Simulation summary

Within PBEsol, Rh₃NiAl₆(11-20) (P3m1, No. 156) (8.2 Å thick) is found to have a work function of 4.70 eV.

Ta₆Fe₇(10-11) (R-3m, No. 166) (12.3 Å thick) was studied in optPBE-vdW (remark: doubtful), where its work function equals 4.38 eV.

Within HSE06, Sr₂PtI(100) (P2₁/m, No. 11) (12.3 Å thick) is found to have a work function of 2.19 eV.

Within HSE12s, CoNi₂Al₂(10-11) (R-3m, No. 166) (9.1 Å thick) (remark: doubtful) is found to have a work function of 4.11 eV.

A N substitutional on S (next to 2 Mo and 1 Ta) in a sheet of TaMoS₂Se₂ (1 of 12 replaced) was studied in r²SCAN+SOC (remark: doubtful), where its work function equals 5.94 eV.

Within r²SCAN+SOC, ScHfZn₂(110) (P4/mmm, No. 123) (9.2 Å thick) is found to have a work function of 3.96 eV.

B20 MnSi(001) (6.7 Å thick) was studied in PBEsol, where its work function equals 4.37 eV.

Ra₂LaOsO₆(110) (Fm-3m, No. 225) (12.2 Å thick) was studied in PBEsol (remark: not the ground state; doubtful), where its work function equals 2.77 eV.

Within HSE06, the (110) surface of Hf4ZrC2N3 (I4mm) (9.1 Å film) is found to have a work function of 2.42 eV.

A (010)-cut slab of NbMo₄ (~9 Å thick ({110} of the parent cubic lattice), outermost Mo replaced by Re) was studied in r2SCAN, where its work function equals 4.85 eV.

The (110) surface of Ir3CoSi2 (Pmc21) (6.9 Å film) was studied in r2SCAN (remark: doubtful), where its work function equals 5.01 eV.

Ca₄PdAg(101) (P4/mcc, No. 124) (9.5 Å thick) was studied in mBEEF, where its work function equals 2.92 eV.

The (11-20) surface of SrNiGe2 (R-3m) (6.0 Å film) was studied in r²SCAN+rVV10, where its work function equals 3.39 eV.

Within MGGAC, TiTaMoRh(110) (F-43m, No. 216) (8.8 Å thick) is found to have a work function of 4.70 eV.

The (11-20) surface of RuIrPd (P3m1) (5.4 Å film) was studied in r2SCAN, where its work function equals 4.87 eV.

Within r²SCAN+rVV10, Ag₃CuAl₃(110) (I4mm, No. 107) (6.3 Å thick) is found to have a work function of 4.52 eV.